First-principles data

crystal; symmetry; case; theory; remark; result
ordered Hf0.5Zr0.5O2; #2; interstitial N, an ordered alloy; DD-RSH-CAM; "a lower state may be missing; the guest may have taken a host atom's site; a further charge may be stable; this method missed its lab check"; minimum stable charge q_min -3 e
V_O in low-density a-InGaZnO4 (4.75 g/cm³); -; mean over O sites bonded to 3 In + 1 Zn; r2SCAN meta-GGA; "a learned potential made the glass; not checked against measurements"; energy relative to the average O site, charge +2 0.07 eV
bare Si(100) p(2×2) surface with tilted dimers; -; "surface Si atom (bonded to 3 Si, and to Co of the adsorbate; 0.2 Å below the adsorbate-free surface's top heavy atom) beside intact adsorbed CoCp(CO)2, coverage 0.85 per nm²"; r²SCAN ΔSCF on r²SCAN+rVV10 geometries; "its lab check passed, but had no case like this; partly dissociated, with a bond stretched by over 18%"; "Si 2p3/2 core-level binding energy (CLBE, from the surface's pre-adsorption vacuum level, aligned to one measured peak) 103.89 eV; Si 2p3/2 binding energy shift relative to the substrate peak -0.36 eV; initial-state contribution to the Si 2p3/2 core-level shift relative to the substrate peak -0.33 eV; final-state relaxation term in BE(Si 2p3/2) − BE(substrate Si 2p3/2) -0.03 eV"
Bi_W in free-standing monolayer 2H-WS2; -; -; r²SCAN+rVV10 + spin-orbit coupling; such values missed their lab check; "charge-state transition level (+/0) referenced to the VBM -0.11 eV; charge-state transition level (+/0) under the CBM 1.82 eV; ε(+1/0) vs. vacuum -5.84 eV; charge-state transition level (0/-) referenced to the VBM 0.79 eV; charge-state transition level (0/-) under the CBM 0.92 eV; ε(0/-1) vs. vacuum -4.93 eV"